Relaxed structures from a DFT study of an ordered monolayer of the alkyne C12H5F17 (R-C≡CH → RCC* + ½ H2, R = 1H,1H,2H,2H-perfluorodecyl) on bare Pt(111)

They can include metastable forms, forms that only their symmetry keeps from distorting, and reference structures, such as a clean host or a free molecule. Many lattices were held, and may come from another functional. Learned potentials proposed many of the starting structures, and made any amorphous part.

A slab (12 C, 17 F, 4 H and 16 Pt atoms), relaxed in rev-vdW-DF2 with the first 8 atoms held:
49
Lattice="-5.5512 0 0 0 -4.8075 0 0 0 42" pbc="T T F"
Pt -2.776 -3.205 1
Pt 0 -3.205 1
Pt -4.163 -0.801 1
Pt -1.388 -0.801 1
Pt -4.163 -4.006 3.266
Pt -1.388 -4.006 3.266
Pt -2.776 -1.603 3.266
Pt 0 -1.603 3.266
Pt -5.547 -0.023 5.542
Pt -2.782 -0.019 5.54
Pt -1.392 -2.469 5.61
Pt -4.16 -2.406 5.582
Pt -1.394 -0.813 7.82
Pt -4.167 -0.942 7.869
Pt -2.709 -3.214 7.997
Pt -0.063 -3.21 7.954
C -4.149 -3.968 9.166
C -4.369 -0.303 9.81
H -5.469 -1.8 10.749
C -4.748 -1.012 11.035
H -3.859 -1.543 11.426
H -0.517 -4.196 11.677
C -5.345 -0.093 12.117
F -1.642 -1.521 12.544
H -4.557 -4.321 12.623
C -0.527 -0.942 13.138
F -5.268 -1.977 13.557
F -1.842 -3.97 13.944
C -1 -0.151 14.395
F -5.437 -4.391 14.949
F -2.882 -1.486 14.948
C -1.75 -0.964 15.506
F -0.928 -1.973 15.912
F -2.987 -3.931 16.37
C -2.163 -0.133 16.777
F -1.03 -4.42 17.33
F -4.05 -1.478 17.336
C -2.914 -0.958 17.885
F -2.09 -1.969 18.286
F -4.155 -3.934 18.778
C -3.319 -0.135 19.162
F -2.189 -4.418 19.718
F -5.193 -1.499 19.75
C -4.052 -0.962 20.271
F -3.223 -1.962 20.693
F -5.335 -3.98 21.256
C -4.472 -0.166 21.554
F -3.394 -4.457 22.181
F -5.087 -1.03 22.394

A slab (12 C, 17 F, 4 H and 16 Pt atoms), relaxed in rev-vdW-DF2 with the first 8 atoms held:
49
Lattice="2.7756 4.8075 0 -2.7756 4.8075 0 0 0 42" pbc="T T F"
Pt 0 1.603 1
Pt -1.388 4.006 1
Pt 1.388 4.006 1
Pt 0 6.41 1
Pt 0 3.205 3.266
Pt -1.388 5.609 3.266
Pt 1.388 5.609 3.266
Pt 0 8.012 3.266
Pt -2.763 4.813 5.544
Pt 0.001 4.814 5.544
Pt -1.38 7.205 5.543
Pt -1.376 2.408 5.65
Pt 1.385 3.999 7.788
Pt 0.106 6.464 7.944
Pt -0.017 1.62 7.953
Pt -1.382 3.981 7.953
C -1.476 5.57 9.216
C -0.456 6.107 9.878
C 0.252 6.369 11.133
H 0.659 7.396 11.098
H 1.141 5.706 11.16
H -1.056 5.153 12.399
C -0.612 6.16 12.386
H -1.434 6.895 12.425
C 0.243 6.317 13.63
F 0.927 7.52 13.587
F 1.202 5.319 13.675
F -1.4 5.175 14.887
F 1.416 2.589 14.994
C -0.579 6.27 14.954
F 1.289 7.072 16.206
C 0.258 6.181 16.273
F 0.767 4.918 16.359
F -1.822 5.941 17.425
C -0.575 6.475 17.573
F -0.683 7.827 17.715
F 1.416 6.062 18.815
F -0.203 4.542 18.921
C 0.066 5.88 18.876
F 0.959 1.87 20.11
C -0.46 6.548 20.195
F 0.096 7.789 20.305
F -0.916 4.631 21.53
F 1.186 5.341 21.451
C -0.123 5.735 21.49
F 1.21 2.295 22.839
C -0.344 6.517 22.828
F 0.599 7.464 23.003
F -0.272 5.642 23.856

A slab (12 C, 17 F, 4 H and 16 Pt atoms), relaxed in rev-vdW-DF2 with the first 8 atoms held:
49
Lattice="2.7756 4.8075 0 -2.7756 4.8075 0 0 0 42" pbc="T T F"
Pt 0 1.603 1
Pt -1.388 4.006 1
Pt 1.388 4.006 1
Pt 0 6.41 1
Pt 0 3.205 3.266
Pt -1.388 5.609 3.266
Pt 1.388 5.609 3.266
Pt 0 8.012 3.266
Pt 1.379 2.414 5.544
Pt 2.76 4.804 5.542
Pt 1.368 7.22 5.544
Pt -0.019 4.816 5.651
Pt -0.012 1.602 7.786
Pt 1.268 4.067 7.949
Pt -0.019 6.391 7.95
Pt -1.385 4.03 7.953
C 0.077 7.979 9.214
C 1.827 3.691 9.881
H 0.229 3.254 11.148
C 1.11 3.926 11.136
H 0.692 4.949 11.115
C 1.971 3.713 12.39
H -0.375 7.505 12.412
H 0.026 9.243 12.424
F 0.105 2.942 13.633
C 1.117 3.888 13.631
F 0.504 5.131 13.622
F -2.529 4.565 14.856
C 1.918 3.761 14.961
F -0.445 7.267 15.056
F -0.154 3.76 16.145
C 1.144 4.155 16.267
F 1.184 5.514 16.391
F 0.321 8.371 17.5
C 1.735 3.511 17.571
F -1.435 7.012 17.629
F -0.066 4.478 18.8
C 1.276 4.238 18.884
F 1.939 5.426 18.974
F 0.035 7.691 20.113
C 1.557 3.419 20.191
F 0.649 2.405 20.271
F 0.459 5.192 21.374
C 1.463 4.276 21.501
F 2.644 4.93 21.684
F -0.096 2.985 22.8
C 1.171 3.451 22.797
F -0.747 7.218 22.899
F 1.333 4.258 23.869

A slab (12 C, 17 F, 4 H and 20 Pt atoms), relaxed in rev-vdW-DF2 with the first 10 atoms held:
53
Lattice="-6.939 2.4037 0 0 -4.8075 0 0 0 42" pbc="T T F"
Pt -2.776 -3.205 1
Pt 0 -3.205 1
Pt -4.163 -0.801 1
Pt -1.388 -0.801 1
Pt -5.551 1.603 1
Pt -1.388 -4.006 3.266
Pt -5.551 -1.603 3.266
Pt -2.776 -1.603 3.266
Pt 0 -1.603 3.266
Pt -4.163 0.801 3.266
Pt -5.56 0.03 5.533
Pt -0.004 -4.764 5.596
Pt -4.19 -2.409 5.55
Pt -1.379 -2.372 5.553
Pt -2.75 -0.001 5.57
Pt -2.778 -3.12 7.829
Pt -4.174 -0.755 7.816
Pt -6.903 -0.833 7.897
Pt -1.526 -0.68 7.969
Pt -5.436 1.663 7.968
C -6.812 0.756 9.11
C -0.857 -1.083 9.827
H -3.088 0.338 10.535
H -3.368 -1.302 11.168
C -1.272 -0.698 11.18
C -2.772 -0.386 11.308
H -0.671 0.195 11.453
H -0.98 -1.495 11.886
F -5.038 1.431 12.229
F -5.243 -0.728 12.651
C -3.051 0.204 12.671
F -2.435 -3.362 12.772
C -4.564 0.406 13.008
F -2.506 -0.586 13.661
F -6.579 -2.492 14.267
F -0.226 -2.225 14.359
C -4.847 0.702 14.529
F -4.004 -3.11 14.925
C -6.321 1.121 14.873
F -4.561 -0.429 15.236
F -1.385 -4.308 16.17
F -1.991 -1.631 16.313
C -6.598 1.271 16.417
C -1.121 -0.691 16.782
F -5.725 -2.609 16.907
F -6.361 0.076 17.028
F -3.195 1.053 18.061
C -1.383 -0.516 18.318
F -3.732 -1.053 18.354
C -2.846 -0.092 18.686
F -0.544 -4.37 18.811
F -1.136 -1.692 18.964
F -2.905 0.108 20.022

A slab (12 C, 17 F, 4 H and 20 Pt atoms), relaxed in rev-vdW-DF2 with the first 10 atoms held:
53
Lattice="-6.939 2.4037 0 0 -4.8075 0 0 0 42" pbc="T T F"
Pt -2.776 -3.205 1
Pt 0 -3.205 1
Pt -4.163 -0.801 1
Pt -1.388 -0.801 1
Pt -5.551 1.603 1
Pt -1.388 -4.006 3.266
Pt -5.551 -1.603 3.266
Pt -2.776 -1.603 3.266
Pt 0 -1.603 3.266
Pt -4.163 0.801 3.266
Pt -4.196 -2.416 5.548
Pt -5.568 0.022 5.533
Pt -0.01 -4.773 5.594
Pt -1.384 -2.373 5.552
Pt -2.753 -0.009 5.571
Pt -2.788 -3.141 7.812
Pt -4.195 -0.76 7.809
Pt -6.931 -0.865 7.891
Pt -1.559 -0.699 8.007
Pt -5.438 1.662 7.967
C -6.776 0.768 9.083
C -0.95 -1.398 9.794
H -3.192 -2.81 10.554
H -3.634 -1.109 10.816
C -1.507 -1.544 11.143
C -2.998 -1.927 11.19
H -0.897 -2.284 11.69
H -1.366 -0.576 11.665
F -5.078 0.97 12.218
F -5.658 -1.703 12.31
C -3.355 -2.258 12.621
C -4.845 -2.655 12.874
F -2.581 -3.324 13.048
F -3.053 -1.189 13.437
F -6.887 0.326 14.121
F -0.608 0.04 14.152
C -5.216 -2.805 14.395
C -6.683 1.542 14.706
F -5.027 -1.592 14.99
F -4.364 1.095 14.951
F -1.897 -2.452 15.869
C -0.063 -0.963 16.245
F -2.361 -0.315 16.233
C -1.544 -1.349 16.588
F -6.752 -2.153 16.808
F -6.18 0.509 16.809
F -4.021 -2.388 17.697
C -1.775 -1.666 18.111
F -1.303 -2.915 18.377
C -3.279 -1.635 18.541
F -3.763 -0.375 18.549
F -1.103 -0.774 18.892
F -3.386 -2.145 19.787

A slab (12 C, 17 F, 4 H and 20 Pt atoms), relaxed in rev-vdW-DF2 with the first 10 atoms held:
53
Lattice="-6.939 2.4037 0 0 -4.8075 0 0 0 42" pbc="T T F"
Pt -2.776 -3.205 1
Pt 0 -3.205 1
Pt -4.163 -0.801 1
Pt -1.388 -0.801 1
Pt -5.551 1.603 1
Pt -1.388 -4.006 3.266
Pt -5.551 -1.603 3.266
Pt -2.776 -1.603 3.266
Pt 0 -1.603 3.266
Pt -4.163 0.801 3.266
Pt -2.789 0.027 5.533
Pt -6.918 -2.408 5.568
Pt -4.17 -2.364 5.593
Pt -1.419 -2.412 5.552
Pt -5.547 0.03 5.553
Pt -0.01 -3.131 7.825
Pt -1.409 -0.761 7.813
Pt -4.137 -0.845 7.894
Pt -2.668 -3.149 7.977
Pt -5.701 1.716 7.965
C -4.038 0.762 9.105
C -5.095 1.181 9.815
H -0.775 -0.642 10.569
H -0.462 -2.346 10.969
C -5.644 1.343 11.164
C -0.223 -1.309 11.256
H -5.425 -2.422 11.478
H -5.099 0.684 11.86
F -2.971 -0.554 12.257
F -2.406 -2.674 12.524
C -0.673 -1.056 12.678
F -0.463 -4.534 13
C -2.167 -1.407 12.977
F -6.848 0.606 13.55
F -4.398 -2.828 14.266
F -4.841 -0.668 14.315
C -2.558 -1.309 14.495
C -4.049 -1.641 14.841
F -2.304 -0.027 14.888
F -1.781 -2.165 15.222
F -6.553 -2.427 16.098
C -4.292 -1.755 16.397
F -6.168 -0.291 16.564
F -3.865 -2.987 16.796
C -5.784 -1.572 16.834
F -3.549 -0.81 17.033
F -1.435 0.117 18.126
C -6.032 -1.833 18.361
F -5.753 1.672 18.646
F -0.88 -2.656 18.73
C -0.556 -3.961 18.843
F -5.202 -1.037 19.095
F -0.65 -4.318 20.144

A slab (20 Pt atoms), relaxed in rev-vdW-DF2 with the first 10 atoms held:
20
Lattice="-6.939 2.4037 0 0 -4.8075 0 0 0 42" pbc="T T F"
Pt -2.776 -3.205 1
Pt 0 -3.205 1
Pt -4.163 -0.801 1
Pt -1.388 -0.801 1
Pt -5.551 1.603 1
Pt -1.388 -4.006 3.266
Pt -5.551 -1.603 3.266
Pt -2.776 -1.603 3.266
Pt 0 -1.603 3.266
Pt -4.163 0.801 3.266
Pt -0.004 -4.793 5.542
Pt -4.168 -2.39 5.542
Pt -1.392 -2.39 5.542
Pt -5.556 0.014 5.542
Pt -2.78 0.014 5.542
Pt -2.782 -3.167 7.846
Pt -0.006 -3.167 7.846
Pt -4.169 -0.763 7.847
Pt -1.393 -0.763 7.846
Pt -5.557 1.64 7.846

A slab (12 C, 17 F, 4 H and 24 Pt atoms), relaxed in rev-vdW-DF2 with the first 12 atoms held:
57
Lattice="-1.3878 7.2112 0 -5.5512 0 0 0 0 42" pbc="T T F"
Pt -5.551 1.603 1
Pt -2.776 1.603 1
Pt -4.163 4.006 1
Pt -1.388 4.006 1
Pt -5.551 6.41 1
Pt -2.776 6.41 1
Pt -4.163 0.801 3.266
Pt -1.388 0.801 3.266
Pt -5.551 3.205 3.266
Pt -2.776 3.205 3.266
Pt -4.163 5.609 3.266
Pt -1.388 5.609 3.266
Pt -5.558 4.778 5.532
Pt -4.159 7.17 5.522
Pt -4.177 2.37 5.558
Pt -1.38 2.373 5.569
Pt -2.769 4.746 5.594
Pt -1.398 7.206 5.59
Pt -2.783 1.538 7.805
Pt -5.539 6.339 7.83
Pt -4.134 4.004 7.908
Pt -2.82 6.355 7.887
Pt -5.565 1.378 8.014
Pt -1.472 4.028 7.959
C -5.609 3.305 9.119
C -5.265 2.21 9.821
H -3.635 0.119 10.301
C -4.73 1.811 11.131
C -4.233 0.36 11.2
H -6.465 6.865 11.239
H -3.909 2.514 11.371
F -3.48 5.567 11.563
H -5.517 1.988 11.889
F -2.211 0.964 12.281
C -3.352 0.179 12.411
C -4.257 5.921 12.639
F -5.361 5.109 12.651
F -2.262 3.757 13.174
F -4 0.613 13.548
F -2.292 6.437 13.866
C -3.431 5.685 13.953
C -3.014 4.195 14.23
F -4.144 3.434 14.306
F -1.082 2.007 14.848
F -4.168 6.117 15.016
F -1.03 4.714 15.446
C -2.187 4 15.557
C -1.817 2.51 15.885
F -2.965 1.784 16.007
F -5.397 0.313 16.544
F -2.913 4.492 16.601
F -5.395 3.049 17.136
C -0.997 2.324 17.209
C -0.598 0.845 17.532
F -1.696 0.079 17.711
F -1.739 2.776 18.262
F -5.427 0.842 18.674

A slab (12 C, 17 F, 4 H and 24 Pt atoms), relaxed in rev-vdW-DF2 with the first 12 atoms held:
57
Lattice="-8.3268 0 0 0 -4.8075 0 0 0 42" pbc="T T F"
Pt -5.551 -3.205 1
Pt -2.776 -3.205 1
Pt 0 -3.205 1
Pt -6.939 -0.801 1
Pt -4.163 -0.801 1
Pt -1.388 -0.801 1
Pt -6.939 -4.006 3.266
Pt -4.163 -4.006 3.266
Pt -1.388 -4.006 3.266
Pt -5.551 -1.603 3.266
Pt -2.776 -1.603 3.266
Pt 0 -1.603 3.266
Pt -1.394 -2.436 5.508
Pt -2.798 -0.016 5.538
Pt -5.556 -4.793 5.556
Pt -6.931 -2.403 5.588
Pt -4.181 -2.382 5.573
Pt -8.318 -0.038 5.553
Pt -0.079 -3.262 7.836
Pt -2.773 -3.238 7.829
Pt -1.449 -0.846 7.823
Pt -5.563 -3.202 7.928
Pt -7.09 -0.884 7.957
Pt -4.119 -0.856 7.986
C -5.442 -4.757 9.178
C -6.458 -0.55 9.835
H -0.34 -2.04 10.38
H -0.692 -0.4 10.968
C -0.102 -1.306 11.173
C -6.928 -0.982 11.159
H -6.34 -1.881 11.434
F -2.292 -3.301 11.79
H -6.68 -0.208 11.908
F -2.758 -1.157 12.06
C -0.522 -1.886 12.5
C -2.056 -2.209 12.584
F -8.168 -3.075 12.733
F -4.229 -4.1 13.461
F -0.189 -1.035 13.53
F -4.877 -1.986 13.594
C -2.579 -2.473 14.039
C -4.075 -2.941 14.162
F -1.786 -3.427 14.607
F -2.449 -1.312 14.74
F -6.426 -4.471 14.905
F -6.787 -2.351 15.444
C -4.555 -3.182 15.646
C -6.094 -3.476 15.781
F -3.865 -4.243 16.152
F -4.267 -2.083 16.392
F -0.306 -0.05 16.491
C -6.546 -3.916 17.217
F -0.364 -2.819 17.317
C -8.096 -4.027 17.411
F -6.02 -0.333 17.496
F -6.082 -3.022 18.138
F -0.007 -4.531 18.643

A slab (12 C, 17 F, 4 H and 24 Pt atoms), relaxed in rev-vdW-DF2 with the first 12 atoms held:
57
Lattice="-1.3878 7.2112 0 -5.5512 0 0 0 0 42" pbc="T T F"
Pt -5.551 1.603 1
Pt -2.776 1.603 1
Pt -4.163 4.006 1
Pt -1.388 4.006 1
Pt -5.551 6.41 1
Pt -2.776 6.41 1
Pt -4.163 0.801 3.266
Pt -1.388 0.801 3.266
Pt -5.551 3.205 3.266
Pt -2.776 3.205 3.266
Pt -4.163 5.609 3.266
Pt -1.388 5.609 3.266
Pt -4.148 2.357 5.525
Pt -2.762 4.778 5.55
Pt -6.931 7.185 5.549
Pt -1.377 2.393 5.56
Pt -5.551 4.785 5.559
Pt -4.151 7.158 5.621
Pt -4.167 3.918 7.798
Pt -5.53 1.56 7.856
Pt -2.755 1.583 7.891
Pt -1.399 3.858 7.943
Pt -2.793 6.399 7.93
Pt -5.425 6.436 7.973
C -1.508 5.493 9.145
C -5.972 5.855 9.837
H -4.186 3.943 10.326
C -5.232 5.709 11.098
H -4.377 6.403 11.107
C -4.732 4.249 11.242
H -5.583 3.562 11.369
F -2.548 2.281 11.592
H -5.899 5.957 11.943
F -2.661 4.898 12.215
C -3.795 4.122 12.42
F -4.415 1.846 12.712
C -3.31 2.655 12.672
F -1.294 0.505 13.206
F -4.397 4.597 13.566
F -1.341 3.2 13.879
C -2.472 2.435 13.98
F -3.168 0.183 14.349
C -2.043 0.948 14.261
F -1.455 6.004 14.884
F -3.204 2.867 15.045
F -5.616 1.501 15.475
C -1.21 0.768 15.587
C -2.199 6.496 15.92
F -3.332 5.747 16.045
F -1.945 1.251 16.629
F -5.815 4.289 16.607
F -5.768 7.049 17.144
C -1.373 6.334 17.244
C -0.98 4.861 17.601
F -2.077 4.111 17.839
F -2.103 6.815 18.292
F -5.772 4.886 18.719

A slab (24 Pt atoms), relaxed in rev-vdW-DF2 with the first 12 atoms held:
24
Lattice="-1.3878 7.2112 0 -5.5512 0 0 0 0 42" pbc="T T F"
Pt -5.551 1.603 1
Pt -2.776 1.603 1
Pt -4.163 4.006 1
Pt -1.388 4.006 1
Pt -5.551 6.41 1
Pt -2.776 6.41 1
Pt -4.163 0.801 3.266
Pt -1.388 0.801 3.266
Pt -5.551 3.205 3.266
Pt -2.776 3.205 3.266
Pt -4.163 5.609 3.266
Pt -1.388 5.609 3.266
Pt -4.163 2.357 5.545
Pt -1.387 2.357 5.545
Pt -5.55 4.761 5.545
Pt -2.775 4.761 5.545
Pt -4.163 7.166 5.546
Pt -1.387 7.165 5.545
Pt -5.557 1.516 7.854
Pt -2.782 1.516 7.855
Pt -4.17 3.92 7.854
Pt -1.394 3.92 7.854
Pt -5.557 6.324 7.854
Pt -2.782 6.324 7.853
